PBE0-D3(BJ)//ωB97X-D3(BJ) run on loss of neutral InCl2 on electron ionization of gaseous InCl2(NSi2H6) to leave a rearranged NSi2H6⁺ cation and 2 free electrons (remark: not checked against measurements) finished: E_th (thermochemical, 0 K) = 8.91 eV
r2SCAN-D4//ωB97X-D3(BJ) run on the gas-phase ion-pair formation e⁻ + ZrH2F2 → ZrHF2⁺ + H⁻ + e⁻ (remark: not checked against measurements) finished: E_th (thermochemical, 0 K) = 10.06 eV
CCSD(T)//ωB97X-D3(BJ) run on polar dissociation of an isolated CF2ICF2I molecule to CF2ICF2⁺ and I⁻ by electron impact, parent molecule: tetrafluoro-1,2-diiodoethane (remark: not checked against measurements) finished: E_th (thermochemical, 0 K) = 7.76 eV
ωB97M-V//ωB97X-D3(BJ) run on the gas-phase dissociative electron attachment e⁻ + SiFBrI2 → SiFBrI + I⁻ (remark: not checked against measurements) finished: E_th (thermochemical, 0 K) = 0.10 eV